Simulation summary

r2SCAN+U gives trigonal Ni2Al6O11 in P-3, no. 147 (elements: metals) a minimum site-exchange energy of two unlike atoms of 0.39 eV.